AgPtF5 (C2/c), (11-1) surface, ending in Ag over F / r2SCAN / surface energy γ 0.2 J m-2
Ag3SnSe2S2 (C2), (100) facet, terminated by a half-occupied layer of Ag, with Se beneath / r2SCAN+rVV10 / surface energy γ 0.4 J m-2
Sr2AlGeP (P2_1/m), B_Ge, in the growth that favours it most / r2SCAN+rVV10 with HSE06 band edges / formation energy for EF in the middle of the band gap 2.65 eV
silver bismuth sulfide (R-3m), Dy_Bi, in the growth that favours it most / r2SCAN with HSE06 band edges / formation energy for EF in the middle of the band gap 0.22 eV
Cu2InAlSe4 (I-4), Ni_Cu, site 2a at 0 0 0 / r2SCAN with HSE06 band edges / zero-phonon energy for hole capture at a centre of charge 0 0.79 eV / Franck-Condon shift dFC for capture of a hole by a center of charge 0 0.10 eV / emission peak energy for radiative hole capture in charge state 0 0.69 eV / emission bandwidth at 300 K for hole capture by a center of charge 0 0.17 eV
Y4Ga2O9 (P2_1/c), v_Y, site 4e at 0.41 0.63 0.06 / r2SCAN with HSE06 band edges (remark: further charges may be stable) / emission FWHM at 300 K for electron capture in charge state -2 0.67 eV
cubic indium phosphide (F-43m), S_P–Sn_In center / r2SCAN / association energy for (S_P–Sn_In)^+2 formed from S_P^+1 + Sn_In^+1 (> 0 is attractive) -0.55 eV
C14H28Cu2O20 (P-1), (010) surface, ending in H (out of HO) over H, H (out of H2O), HO (out of H2O), O (out of HO) and H, from the bulk band edges / HSE06 / VBM depth below vacuum 6.0 eV
alpha-quartz GeO2 (P3121), Hf on Ge's site next to Y on Ge's site / HSE06 (remark: Hf_Ge–Y_Ge(0) is lower with its parts further apart; Hf_Ge–Y_Ge(-1) is lower with its parts further apart) / E(0/-1) - E_VBM 2.18 eV / E_CBM - E(0/-1) 3.28 eV
KAuS5 (Ibam), Cl_S, site 8j at 0.07 0.16 0 / r2SCAN with HSE06 band edges / E(+1/0) - E_VBM 0.90 eV / E_CBM - E(+1/0) 1.72 eV / E(0/-1) - E_VBM 1.70 eV / E_CBM - E(0/-1) 0.92 eV
Ba4Nb2O9 (P6_3/m), Ti_Nb / r2SCAN with HSE06 band edges / E_ZPL (electron capture, initial charge 0) 3.67 eV / Franck–Condon shift for electron capture at charge 0 1.32 eV / avg. phonon energy (e⁻ capture at q = 0) 49 meV / lower bound to the Huang-Rhys S factor for electron capture at a centre in charge state 0 27.0 / classical barrier for electron capture by multiphonon emission at a center of charge 0 1.04 eV / peak photon energy emitted if electron capture by the 0 charge state is radiative 2.35 eV
CuInSiS4 (I-4), (112) facet, terminated by 2 S, with S beneath, from the bulk band edges / r2SCAN / VBM depth below vacuum 6.4 eV
α-yttrium fluorosulfide (P4/nmm), (101) facet, S-terminated, with F beneath, from the bulk band edges / HSE06 / VBM depth below vacuum 6.8 eV
Fe3Ni2Pd (Cmmm), (131) facet, Fe3Ni2Pd-terminated, with Fe3Ni2Pd beneath / r2SCAN / average surface stress (fxx + fyy)/2 (positive in tension) 2.0 N/m
molybdenite (molybdenum disulfide) (P6_3/mmc), Cl_S–H_i center / HSE06 / E(+2/0) - E_VBM 0.56 eV / E_CBM - E(+2/0) 0.88 eV / E(0/-1) - E_VBM 1.18 eV / E_CBM - E(0/-1) 0.26 eV
SrLaAsSe (R3m), C_As / DD-RSH-CAM / E(0/-1) - E_VBM 0.85 eV / E_CBM - E(0/-1) 0.62 eV